formula	symmetry	system	theory	remark	result
KLaO2	P63/mmc	-	r2SCAN+D3(BJ)-ATM	-	static dielectric constant 16.9
Sr2MgAlIn2	Cm	+1.5% uniaxial strain along [010]	r²SCAN	without LO-TO splitting	highest zone-center phonon frequency 232 cm⁻¹
Ru2Cu	I4/mmm	-	r²SCAN	-	resistivity times mean free path, ρλ (in the basal plane) 5.626 10⁻¹⁶ Ω m²; resistivity times mean free path, ρλ (along c) 12.15 10⁻¹⁶ Ω m²
Ti3SeS	Cmcm	constrained to the Zr3SeS lattice	HSE06	-	calculated band gap 0.00 eV